Simulation summary

ordered GaP0.5As0.5 in P3m1, no. 156 | DFT (PBE) | electron band mass 0.18 m_e
ordered Sc0.5In0.5N in P4/mmm, no. 123 | r2SCAN meta-GGA | electron band mass 0.13 m_e
ordered Zr0.5Hf0.5O2 in P4/mmm, no. 123 | DFT (PBE) | electron band mass 0.89 m_e
GeO8Zr3 in Pmmm, no. 47, +1% strain applied along the [010] axis | r2SCAN meta-GGA | electron band mass 0.38 m_e
Cs4CaPb3Br12 (cesium calcium lead bromide) in Im-3m, no. 229 | r2SCAN meta-GGA | electron band mass 0.30 m_e
cubic perovskite Br3CdCs | DFT (PBEsol) | electron band mass 0.14 m_e
ordered W0.5Mo0.5S2 in C2/m, no. 12, under 1.5 GPa | PBE+D3(BJ) (remark: doubtful) | electron band mass 0.54 m_e
TaNbO5 (tantalum niobium oxide) in Pmc2_1, no. 26, -2.25% (001) biaxial strain, out-of-plane dimension fixed | DFT (PBEsol) | electron band mass 0.71 m_e
Ba2ScTaO6 (barium scandium tantalum oxide) in P4/mmm, no. 123 | DFT (PBE) (remark: doubtful) | electron band mass 0.45 m_e
alpha-Al2S4Zn | DFT (PBEsol) | electron band mass 0.42 m_e
LiBH8O7 in P-1 | PBE+D3(BJ) | electron band mass 2.36 m_e
Sn3Ge4Se4Te3 in R3m, +2.4% biaxial strain in the (0001) plane, other dimensions held | DFT (PBEsol) (remark: doubtful: the gap is so narrow that the bands may be inverted) | electron band mass 0.15 m_e
3C-SiC in F-43m | SCAN | electron band mass 0.29 m_e; vs lab value: electron mass 0.32 m_e (3C, conductivity)
AlB5N6 in R32, no. 155, +1.6% strain applied along the [11-20] axis | PBE+D3(BJ) (remark: doubtful) | electron band mass 1.02 m_e
Ba3Ti2O7 in Fmm2 | DFT (PBE) | electron band mass 0.84 m_e
Bi2Te3 (bismuth telluride) in R-3m, no. 166 | MS2 (remark: doubtful: the gap is so narrow that the bands may be inverted) | electron band mass 0.09 m_e; vs lab value: electron mass 0.58 m_e (tetradymite, density-of-states)
Sc2InGaO6 in R3, -2.25% biaxial strain in the (0001) plane, other dimensions held | GLLB-SC | electron band mass 0.51 m_e
cuprite (Cu2O) | MS2 | electron band mass 0.97 m_e; vs lab value: electron mass 0.99 m_e (cuprite, polaron mass, uncorrected)
Nb2O5 (niobium oxide) in Cm, no. 8 | DFT (PBE) | electron band mass 2.50 m_e; vs lab value: Nb2O5 (α): electron mass 4 m_e (oxygen-deficient, n-type, Seebeck effect)
ordered Ge0.5Si0.5O2 in C2, no. 5, biaxial ε∥ = +0.8%, (001) plane | DFT (PBE) | electron band mass 0.60 m_e
ordered Cd0.5Zn0.5S in P3m1, no. 156 | revPBE | electron band mass 0.16 m_e
CdSn2ZnO4 in P4mm | PBE+D3(BJ) | electron band mass 0.46 m_e
HfO4Si in P2, no. 3, -0.75% strain applied along the [010] axis | r2SCAN meta-GGA | electron band mass 0.60 m_e
Ga2Al2SbPAs2 in Aem2, -1.5% biaxial strain in the (010) plane | DFT (PBEsol) | electron band mass 0.14 m_e